Simulation summary

compound, system, theory, remark, "Ea for desorption of the gaseous product (Arrhenius, 250 °C) [eV]", "lg(k_des/s⁻¹) for gaseous product desorption, T = 250 °C"
amorphous SiO2 with 4.1 OH per nm², "reaction C4H10O3P* + H2O → BuPO3H2 + OH* at a full inhibitor layer of butylphosphonic acid (bound by BuPO3H2 + OH* → PC4H10O3* + H2O; 3.4 per nm²), 1.45 nm² cell, gas at 10 Pa", transition-state theory on HSE06-D3(BJ)//r2SCAN+rVV10, r2SCAN+rVV10 missed its lab check on layers' densities and losses; one patch of a glass that a learned potential made; the slab has a lower form, 1.10, 9.1